Formula; Space group; Method; Result; measured
CuAu-type In0.5Ga0.5P; -; PBEsol; "lattice constant a 3.989 Å; lattice constant c 5.688 Å; density 4.521 g/cm³; mean distance to the nearest neighbour 2.417 Å"; -
AgScSe2; P-3m1; PBEsol; "lattice constant a 3.857 Å; lattice constant c 6.462 Å; density 6.200 g/cm³; mean distance to the nearest neighbour 2.729 Å; shortest distance from Sc to its first shell of neighbours 2.706 Å; longest distance from Sc to its first shell of neighbours 2.706 Å"; AgScSe2 (orthorhombic, AgErSe2 type, P212121): density = 5.33 g/cm³ (X-ray density)